First-principles data

Calculations on Sn substituting for Bi in Pt9In2Bi (space group P4/mmm) (1 in 4) with DFT-PBEsol yield a density of states within about 0.4 eV of the Fermi energy of 0.501 states/eV per atom.